Calculated properties

* InGaF6 (space group Fm-3m): HSE06 with spin-orbit coupling where it matters, over all directions electron effective mass m* 0.44 mₑ
* Mg5Ga6O14 (space group P-1): r²SCAN V/N 10.0 Å^3/atom
* RbTlAl2O4 (space group R3, rhombohedral): r²SCAN heat of formation -2.55 eV per atom
* (01-15) Cs4Dy3BiS8 surface (space group R-3m, rhombohedral): r²SCAN E_surf 0.43 J m-2
* (113) ordered Ba0.5Ca0.5Tl3 surface (space group P4/mmm, tetragonal): r²SCAN E_surf 0.44 J m-2
* Gd2Hf4O11 (space group Cm, monoclinic): HSE06, on the structure from r²SCAN ε_inf 4.20
* CaAl2C2 (space group P-3m1, trigonal): r²SCAN density 3.02 g/cc, formation energy ΔE_cp relative to the most competing phases -87 meV per atom, atomization energy per atom 5.25 eV per atom
* CsBaP (space group Pnma, orthorhombic): r²SCAN calculated energy band gap 1.60 eV
* CdIr2Se4 (space group P-3m1, trigonal): r²SCAN V/N 24.0 Å^3/atom
* Cs2SnBrCl5 (space group I4mm, tetragonal), temperature: 300: r²SCAN maximum directional lattice thermal conductivity at room temperature from the Boltzmann transport equation with r2SCAN 0.44 W m⁻¹ K⁻¹, isotopically pure average lattice thermal conductivity at room temperature (r2SCAN, BTE) 0.43 W m⁻¹ K⁻¹, four-phonon scattering fraction for heat-carrying modes at room temperature from the Boltzmann transport equation with r2SCAN 25.1 %, mean free path above which phonons carry half of the heat at room temperature (Boltzmann transport, r²SCAN) 7.8 nm, lattice contribution to the thermal conductivity along a at room temperature (Boltzmann transport, r2SCAN functional) 0.44 W m⁻¹ K⁻¹, b-axis lattice thermal conductivity at room temperature from the Boltzmann transport equation with r2SCAN 0.44 W m⁻¹ K⁻¹
* AgBi5S8 (space group C2/m): r²SCAN net magnetic moment μ 0.00 μB per atom
* tetragonal Fe3B (space group I-4): r²SCAN heat of formation -0.15 eV per atom